DFT results

formula	space group	system	functional	remark	ionization potential [eV]
GaAl$_{3}$BAs$_{5}$(11-20) slab	R3m	7.8 Å thick film	r²SCAN	-	5.38
Mg$_{2}$TaN$_{3}$ (magnesium tantalum nitride)	Cmc2$_{1}$	(100)-oriented surface, 15.2 Å thick film	r2SCAN+D3(BJ)-ATM	-	4.90
orthorhombic YFO(001) slab	-	10.3 Å thick film	HSE	doubtful: the run may have ended in a false, metastable or unconverged electronic or spin state	4.78
Cs$_{2}$TeO$_{2}$F$_{4}$(010) slab	C2/m	12.5 Å thick film	HSE	-	7.23